First-principles data

DFT (PBEsol) run on MgZn3Hg2TeSSe4 in Cm, no. 8, superlattice with a 2 + 2 repeat finished: volume per atom = 25.4 A^3/atom
MACE-MPA-0 (machine-learned potential) run on ZnAsP in R3m finished: ΔH_f = 0.18 eV atom⁻¹
BEEF-vdW run on ZnSiP2 in R3m, no. 160 finished: DOS within ~0.4 eV of E_F = 0.135 states/eV per atom
PBEsol+DMFT run on Co2HfSi2 in I4/mmm, no. 139 finished: calculated bandgap = 0.00 eV
SevenNet-l3i5 (machine-learned potential) run on NbVC2 in Pmmm, 3 + 3 superlattice finished: volume per atom = 10.3 A^3/atom
optPBE-vdW run on VMoGe4 in Cmmm, 1 + 1 superlattice finished: DOS within ~0.4 eV of E_F = 0.422 states/eV per atom
DFT (PBEsol) run on Hg3ZnSeSTe2 in P3m1, no. 156, superlattice with a 1 + 1 repeat finished: VRH shear modulus G = 15.18 GPa, Hill Young's modulus E_H = 41.30 GPa, single-crystal elastic constant C11 = 68.86 GPa, single-crystal elastic constant C12 = 40.62 GPa, single-crystal elastic constant C13 = 33.68 GPa, single-crystal elastic constant C33 = 89.32 GPa
r²SCAN+rVV10 run on BaSrGaNbO6 in F-43m, no. 216, superlattice with a 1 + 1 repeat finished: hole effective mass (harmonic mean over directions) = 1.260 mₑ
DFT (PBEsol) run on Ir4GaSn2Pb in P-6m2, no. 187, superlattice with a 2 + 2 repeat finished: DOS within ~0.4 eV of E_F = 0.494 states/eV per atom
DFT (r2SCAN) run on CrRu2ZnGa in Pmmn, no. 59, superlattice with a 2 + 2 repeat finished: volume per atom = 13.4 A^3/atom
DFT (PBEsol) run on Fe3CoIn4 in P4/mmm, no. 123 (remark: doubtful) finished: DOS within ~0.4 eV of E_F = 1.146 states/eV per atom, spin polarization ratio near the Fermi energy = -53.01 %, highest spin moment of any atom = 2.106 Bohr magnetons
DFT (PBEsol) run on TlAgS in P4/nmm, no. 129 finished: single-crystal elastic constant C13 = 32.05 GPa, single-crystal elastic constant C33 = 39.28 GPa, single-crystal elastic constant C44 = 0.56 GPa, maximum zone-centre phonon frequency ω_max of the modelled cell = 230.8 cm-1, ν_H = 0.435